heavily doped AlSb (F-43m) with 3.12% substitution of Al by Ge ([Ge] = 5.4×10²⁰ cm⁻³) (periodic impurity array (q = 0), undoped r2SCAN+rVV10 latt. params., w/o SOC) was studied in TASK on r2SCAN geometries (remark: not checked against measurements), where its calculated mean energy of the minority-spin impurity band in the gap (above the valence band edge) equals 1.65 eV, its calculated bottom of the minority-spin impurity band in the gap (above the valence band edge) equals 1.32 eV, its calculated top of the minority-spin impurity band in the gap (above the valence band edge) equals 1.74 eV, its filling of the minority-spin impurity band in the gap equals 6 %, its share on Ge of the minority-spin impurity band in the gap equals 22 % and its share on Ge's neighbors of the minority-spin impurity band in the gap equals 51 %.